Computed values

- BaCu2P4 in I4/mmm: r2SCAN average volume per atom 19.0 Å³/atom
- B4 MgSe, -0.75% biaxial strain in the (11-20) plane: r2SCAN+rVV10 elastic strain energy 0.631 meV/atom, mean biaxial stress (tension positive) -0.510 GPa
- trigonal Mg$_2$Pd$_3$Sb in P$\bar{3}$m1, -2.4% biaxial strain in the (0001) plane: PBEsol (remark: without LO-TO splitting) top zone-centre optical mode 285 cm^-1
- tetragonal HfCoGa$_5$ in P4/mmm: HSE06 (remark: doubtful: the k-mesh, or the interpolation on it, may be too coarse) mean density of states in a window of roughly ±0.2 eV centred on E$_F$ 0.298 states/eV per atom